{"formula": "Hf2Se3S", "case": "sheet, -1.6% uniaxial strain along a shortest lattice vector", "xc": "GGA-PBE", "CBM depth below vacuum [eV]": 5.02}
{"formula": "InSe", "case": "atomically thin sheet, in-plane uniaxial ε = -1.6%, ⊥ shortest lattice translation", "xc": "GGA-PBEsol", "CBM depth below vacuum [eV]": 4.28}
{"formula": "CrGeTe3", "case": "atomically thin sheet", "xc": "r²SCAN", "CBM depth below vacuum [eV]": 4.54}
{"formula": "ScTeCl", "case": "atomically thin sheet, -2% uniaxial strain along the shortest lattice vector", "xc": "r²SCAN+rVV10", "CBM depth below vacuum [eV]": 4.94}
{"formula": "ordered SnSe0.5Te0.5", "case": "atomically thin sheet", "xc": "HSE06@PBE", "remark": "doubtful: the k-points may have missed a band edge, or a crossing of bands", "CBM depth below vacuum [eV]": 3.26}
{"formula": "MoSe2", "case": "atomically thin sheet", "xc": "MS2", "CBM depth below vacuum [eV]": 3.93}
{"formula": "ScSbSeTe2", "case": "sheet, +1% uniaxial strain along a shortest lattice vector", "xc": "LDA", "remark": "doubtful", "CBM depth below vacuum [eV]": 5.31}
{"formula": "In4Ga2Se5S", "case": "atomically thin sheet, -0.75% equibiaxial in-plane strain", "xc": "GGA-PBEsol", "remark": "doubtful", "CBM depth below vacuum [eV]": 4.19}
{"formula": "SnSSe", "case": "atomically thin sheet", "xc": "GGA-PBE", "CBM depth below vacuum [eV]": 5.19}
{"formula": "CdMnCl4", "case": "atomically thin sheet", "xc": "HSE", "CBM depth below vacuum [eV]": 3.14}
{"formula": "HfSnS2Se2", "case": "atomically thin sheet, +1.5% equibiaxial in-plane strain", "xc": "HSE", "CBM depth below vacuum [eV]": 6.26}
{"formula": "As2O3", "case": "atomically thin sheet", "xc": "PBE+D3", "CBM depth below vacuum [eV]": 1.72}
{"formula": "CuBr", "case": "atomically thin sheet", "xc": "GGA-PBE", "CBM depth below vacuum [eV]": 3.52}
{"formula": "GaSBr", "case": "atomically thin sheet", "xc": "PBEsol+SOC", "CBM depth below vacuum [eV]": 4.86}
{"formula": "BiSbTe3", "case": "atomically thin sheet, -1.5% equibiaxial in-plane strain", "xc": "PBE+D3(BJ)", "CBM depth below vacuum [eV]": 3.98}
{"formula": "Bi2SSe2", "case": "sheet", "xc": "r²SCAN", "CBM depth below vacuum [eV]": 5.07}
{"formula": "PdSeO3", "case": "sheet, +3% biaxial strain in its plane", "xc": "LDA", "CBM depth below vacuum [eV]": 4.46}
{"formula": "MoTe2", "case": "atomically thin sheet, +1% equibiaxial in-plane strain", "xc": "LDA", "CBM depth below vacuum [eV]": 4.07}
{"formula": "Sb4S3SeTe2", "case": "atomically thin sheet, +4% uniaxial strain along the shortest lattice vector", "xc": "PW91", "remark": "doubtful", "CBM depth below vacuum [eV]": 4.82}
{"formula": "Sb2SeTe2", "case": "atomically thin sheet", "xc": "GGA-PBEsol", "remark": "doubtful", "CBM depth below vacuum [eV]": 4.67}
{"formula": "SnS2", "case": "atomically thin sheet, +2% uniaxial strain along the shortest lattice vector", "xc": "GGA-PBEsol", "CBM depth below vacuum [eV]": 5.37}
{"formula": "Sb2Se3", "case": "atomically thin sheet, fixed Sb2S3 cell", "xc": "GGA-PBE", "CBM depth below vacuum [eV]": 4.07}
{"formula": "BiSbSeTe2", "case": "atomically thin sheet", "xc": "PBE+D4", "remark": "doubtful", "CBM depth below vacuum [eV]": 4.19}
{"formula": "BiSbSTe2", "case": "atomically thin sheet, -1% equibiaxial in-plane strain", "xc": "TPSS", "CBM depth below vacuum [eV]": 4.27}